## (NH4)2Cu3(PO3F)4 (P21/c)
r2SCAN+U+rVV10 results
nearest-neighbour bond length d(N–H): 1.03 Å
nearest-neighbour bond length d(P–O): 1.49 Å
nearest-neighbour bond length d(P–F): 1.56 Å
nearest-neighbour bond length d(Cu–O): 1.88 Å